Calculated properties

We ran SevenNet-l3i5 (machine-learned potential) on Cu$_2$Co$_5$Ru in Immm, No. 71 and found that its formation energy is 0.15 eV per atom.
When the (100) surface of CoNi2Zn in I4/mmm (3.5 Å film) is calculated with r²SCAN, the work function is 4.65 eV.
We ran r²SCAN on the point defect Ag$_{\mathrm{Ni}}$ (site 1 of 4) in Ni$_4$PdPtFe$_6$ in P4mm, No. 99 (12.5% Ag substitution) and found that its density of states within about 0.4 eV of the Fermi level is 0.678 states/eV per atom, its spin polarisation near the Fermi level is -57.58 %, its net spin moment of the cell is 42.29 μB and its largest spin moment on one atom is 3.101 μB.
When a (010) slab of Ir$_5$Mn (~11 Å thick) is calculated with BEEF-vdW, the density of states within about 0.2 eV of the Fermi level is 1.050 states/eV per atom, the spin polarisation near the Fermi level is 15.53 % and the largest spin moment on one atom is 2.341 μB.